Formula; Symmetry; System; Functional; Remark; Result
thallium monochloride; Fm-3m; +1.5% shear strain between [110] and [001]; DFT-PBE; -; "elastic strain energy 0.129 meV/atom; τ 0.063 GPa"
cadmium dichloride; R-3m; +1% biaxial strain in the (0001) plane; revPBE+D3(BJ); -; "elastic strain energy 0.965 meV/atom; mean in-plane normal stress in the tension-positive convention 0.624 GPa"
GaIn3Cd2O8; R-3m; -0.8% biaxial strain in the (0001) plane; MACE-MPA-0 (machine-learned potential); -; "elastic strain energy 1.362 meV/atom; mean in-plane normal stress in the tension-positive convention -1.992 GPa"
Al5Ni; C2/m; +1.5% biaxial strain in the (001) plane; DFT-r2SCAN; doubtful; elastic strain energy 4.077 meV/atom